First-principles data

Crystal & Space group & Case & Method & Remark & Result \\
\hline
C4Mo2SiZr & P3m1, no. 156 & (11-20) surface plane, 8.5-Å-thick slab & r2SCAN meta-GGA & - & specific surface energy 2.07 J m⁻² \\
Al2Hf2Ni3Pd & P-4m2, no. 115 & neutral palladium-on-nickel antisite (Pd_Ni) (site 1 of 3), 32 atoms per supercell & DFT (PBEsol) & - & electronic DOS in a window of about ±0.4 eV centered on the Fermi energy 0.624 states/eV per atom \\
Au2U & P6/mmm, no. 191 & (10-10) surface plane, 8.3-Å-thick slab & GAM & not the ground state; doubtful: it includes the strain energy of another functional's geometry & specific surface energy 0.76 J m⁻² \\
N4NbZr4 & I4/m, no. 87 & - & DFT-LDA & - & electronic DOS in a window of about ±0.4 eV centered on the Fermi energy 0.362 states/eV per atom \\
Ge3O8Ti & P2/m, no. 10 & neutral titanium vacancy (V_Ti), 48 atoms per supercell, pure elements as reference & r2SCAN meta-GGA & - & defect formation enthalpy ΔHf 16.05 eV \\
InBN2 & I-42d & (110) surface, 7.9 Å film & MGGAC & - & calculated lowest direct band-gap energy E_dir 1.549 eV \\
RuTi2 & Cmcm, no. 63 & (010) surface plane, 19.8-Å-thick slab & DFT (PBEsol) & - & electronic DOS in a window of about ±0.2 eV centered on the Fermi energy 0.993 states/eV per atom \\
La2Sb2Y & P4/mbm, no. 127 & - & PET-OMat-S (machine-learned potential) & - & lowest zone-center optical phonon frequency (negative if imaginary) 65.44 cm-1 \\
CCr2Pd2 & R-3m, no. 166 & (10-11) surface plane, 9.6-Å-thick slab & DFT (PBEsol) & - & magnetic moment per atom 0.17 μ_B/atom \\
Ga2La5 & Ibam, no. 72 & - & HSE12s & - & calculated band-gap energy 0.00 eV \\
CN3Nb2Ta2 & P-3m1, no. 164 & (11-20) surface plane, 4.6-Å-thick slab & HSE06 hybrid DFT & - & electronic DOS in a window of about ±0.2 eV centered on the Fermi energy 0.323 states/eV per atom \\
LaRh4Si4Y & Cmmm, no. 65 & - & r2SCAN meta-GGA & - & a-axis lattice constant 5.765 Å; b lattice parameter 5.767 Å; unit-cell parameter c 10.20 Å \\
BaIn2Y & P4/mmm, no. 123 & (110) surface plane, 11.0-Å-thick slab & GAM & doubtful: it includes the strain energy of another functional's geometry & specific surface energy 0.66 J m⁻² \\
CuAsO4 & I-4 & Zn substituting for Cu, 1 in 4 & PET-OMat-S (machine-learned potential) & - & substitution energy E_sub -1.20 eV \\
C3N3V2Zr4 & P3m1, no. 156 & - & r2SCAN meta-GGA & - & electronic DOS in a window of about ±0.4 eV centered on the Fermi energy 0.351 states/eV per atom; spin polarisation near the Fermi level 23.96 %; maximum site-projected spin moment 1.596 μB \\
MgPd2Pt5 & C2/m, no. 12 & indium atom occupying a palladium lattice site (In_Pd), 1-in-8 replacement & r2SCAN meta-GGA & - & electronic DOS in a window of about ±0.4 eV centered on the Fermi energy 0.815 states/eV per atom \\
Cu2O10P2U & C2/m, no. 12 & nitrogen atom occupying an oxygen lattice site (N_O) (site 4 of 4), 1-in-20 replacement & r2SCAN meta-GGA & - & net magnetic moment of the simulation cell (spin only) 1 μB; maximum site-projected spin moment 0.716 μB \\
FeNi5Pt6 & Cmmm, no. 65 & - & HSE06 hybrid DFT & - & electronic DOS in a window of about ±0.4 eV centered on the Fermi energy 0.288 states/eV per atom; spin polarisation near the Fermi level -24.54 %; maximum site-projected spin moment 3.691 μB \\
F6PdZn & R-3, no. 148 & (11-20) surface plane, 10.0-Å-thick slab & HSE06 hybrid DFT & - & electron affinity (EA) 7.29 eV \\
Ge2Pt2Y & P4/nmm, no. 129 & neutral carbon at an interstitial site (C_i), 30 atoms per supercell, pure elements as reference & PET-OMat-S (machine-learned potential) & doubtful & defect formation enthalpy ΔHf 2.59 eV \\
InSbTe3 & Pnma, no. 62 & free-standing 2D crystal, 2-layer slab & rVV10 & - & conduction-band effective mass 0.34 m_0 \\
Ag3Pt13 & P-6m2, no. 187 & - & HSE03 & - & electronic DOS in a window of about ±0.4 eV centered on the Fermi energy 0.817 states/eV per atom \\
Sn3Te & P4/mmm & - & DFT-LDA & - & calculated band-gap energy 0.00 eV \\
Cs2Au2SnS4 & C2/c & - & GW (G₀W₀@r2SCAN) & - & calculated max. energy gap near EF 3.682 eV; calculated E_gap (HOMO-LUMO) 3.682 eV \\